{"compound": "cassiterite (tin dioxide)", "system": "Co_Sn defect, charge +1, spin 1, about C2v symmetry, nucleus: Co with 6 O at 1.81 to 1.99 Å, part of the defect and with the most spin", "method": "HSE06", "remark": "transition-metal guests' couplings missed their lab check; the ground state is unsure; the orbital term is left out, and may be large", "isotropic ⁵⁹Co hyperfine coupling a [MHz]": -72.8, "axial ⁵⁹Co hyperfine coupling b (A∥ = a + 2b) [MHz]": -64.2}
{"compound": "Si2H6 on CoSi2(111), Si termination, precovered with 2.7 (Cp) per nm²", "system": "1.49 nm² cell", "method": "rev-vdW-DF2", "remark": "the search may have missed a lower arrangement of the layer", "longest Si-H bond length within the adsorbate [Å]": 1.50, "Si-Si bond length within the adsorbate [Å]": 2.35}
{"compound": "F at the Σ17 (410)[001] symmetric tilt grain boundary in fcc Cu", "system": "one solute atom per 0.79 nm²", "method": "PBEsol", "remark": "only its sign in r2SCAN was checked against measurements", "Rice-Wang change in the work of separation per solute atom (negative if embrittling) (solute at its most stable site on either fracture surface) [eV]": -1.78}
{"compound": "monoclinic ZrO2", "space_group": "P21/c", "system": "Ga on Zr's site, charge +1, spin 1, about C1 symmetry, nucleus: O with 2 Zr at 2.06 to 2.11 Å and 1 O at 2.32 Å, 3.04 Å from the atom with the most spin", "method": "r2SCAN on HSE06 geometries", "remark": "a lower, rearranged state exists", "quadrupole coupling eQVzz/h of ¹⁷O [MHz]": -10.9, "net spin on the atom (in its Voronoi cell) [electrons]": 0.637}
{"compound": "β-silicon nitride", "space_group": "P6_3/m", "system": "Si_N-C_N associate, charge -1, spin 1/2, on the N site with 3 Si at a mean 1.73 Å and the N site with 3 Si at a mean 1.73 Å, about C1 symmetry, nucleus: Si with 3 N at 1.73 to 1.74 Å and 1 Si at 2.19 Å, 3.55 Å from the atom with the most spin", "method": "HSE06", "remark": "this charge is never the stable one", "net spin on the atom (in its Voronoi cell) [electrons]": 0.021, "net s spin on the atom (in its PAW sphere) [electrons]": 0.007, "net p spin on the atom (in its PAW sphere) [electrons]": 0.007, "net d spin on the atom (in its PAW sphere) [electrons]": 0.002}
{"compound": "one F atom on free-standing graphene with a six-atom hole (one ring) whose 6 rim atoms each carry one F", "method": "r2SCAN+rVV10", "remark": "barely checked against measurements", "binding energy (at its deepest site, against the free atom, positive if bound) [eV]": 2.61, "energy relative to ½ F2 (at its deepest site) [eV]": -1.77, "energy relative to an adatom on the pristine sheet (at its deepest site) [eV]": -1.10}
{"compound": "zincblende indium phosphide", "system": "Ti_In defect, charge +1", "method": "HSE06 (partly with r2SCAN force constants) + T-matrix", "remark": "not checked against measurements; the defect's scattering is probably a little low; a charged defect's resonance can depend on the cell's size", "lowest resonant phonon-scattering frequency (sharp or broad, from the scattering phase shifts) [THz]": 3.0}
{"compound": "single In adatom at an A step (with a square microfacet) of Ir(111)", "method": "transition-state theory on RPBE with r2SCAN+rVV10's prefactor", "remark": "the same calculation in r2SCAN+rVV10 missed its lab check on barriers", "rate per path of hopping along the step's foot (25 °C) [s⁻¹]": 250000, "rate per path of hopping along the step's foot (100 °C) [s⁻¹]": 6.7e+06, "rate per path of hopping along the step's foot (250 °C) [s⁻¹]": 2.8e+08, "rate per path of hopping along the step's foot (400 °C) [s⁻¹]": 2.3e+09}